According to HSE, MgCdBe<sub>2</sub>S<sub>4</sub> (P3m1) has an E<sub>form</sub> of -1.0 eV/atom. According to LAK, TiFe<sub>3</sub>PtNi (Pm) (with the lattice vectors of MnFe<sub>3</sub>PtNi) (remark: doubtful) has a magnetic moment per atom of 1.2 μB per atom. According to LDA, Y<sub>3</sub>Ir (Cmcm) (under 2 GPa) has a near-Fermi-level density of states (DOS, window half-width ≈ 0.2 eV) of 1.154 states/eV per atom. According to PET-OMat-S (machine-learned potential), Ba<sub>2</sub>SrFeO<sub>6</sub> (Fm-3m) has a volume of 15 Å3/atom. According to LDA, CoRh (P4/nmm) (remark: doubtful) has a near-Fermi-level density of states (DOS, window half-width ≈ 0.2 eV) of 1.320 states/eV per atom. At the GGA-PBEsol level, PbCd<sub>2</sub>Se<sub>3</sub> (P2<sub>1</sub>/m) shows a mass per unit volume of 7.490 g/cc, a mean NN distance of 2.716 Å, a length of lattice vector a of 7.075 Å, a lattice parameter b of 3.993 Å, a unit cell dimension c of 10.63 Å and a lattice angle β of the conventional cell of 98.89 deg. At the mBEEF level, CaCoGe (P4/nmm) (at 3 GPa) shows a calculated energy gap of 0.0 eV. At the GGA-PBEsol level, MnZnF4 (Pnc2) (remark: not the ground state) shows a volume of 12 Å3/atom.